DFT results

[r2SCAN+rVV10//rev-vdW-DF2] surface reaction CH3C(O)CC(CH3)O_ads → CH3CCC(CH3)O_ads + O_ads on CoSi2(110), Co/Si termination (remark: not checked against measurements; the surface itself rearranges): energy change of the surface reaction, each species adsorbed on its own = -1.04 eV